DFT results

hydroxylated monoclinic HfO2(-111), with 2.3 terminal OH and 2.3 bridging OH per nm², surface Hf atom (bonded to 5 O, and to C of the adsorbate; 1.8 Å below the adsorbate-free surface's top heavy atom) beside intact adsorbed CH2, coverage 0.76 per nm²
functional: HSE06 ΔSCF on r2SCAN+rVV10 geometries
remark: its lab check passed, but had no case like this; at best metastable, as a reacted form is lower; a bond of the surface opens; less sure for a transition metal in a compound
ΔE<sub>B</sub>(Hf 4f7/2) relative to the substrate line: -0.29 eV